Simulation summary

| Formula | Space group | System | Functional | Ionization potential [eV] |
|---|---|---|---|---|
| Si5O(PO4)6 | R-3 | (2-1-16) surface | r2SCAN | 8.18 |
| Ag2GeHgS2Te2(100) | C2 | - | r2SCAN | 5.02 |
| beta-NaFeO2-type zinc germanium nitride(010) | - | - | r2SCAN | 6.14 |
| chalcopyrite magnesium germanium arsenide(110) | - | - | PBEsol | 5.23 |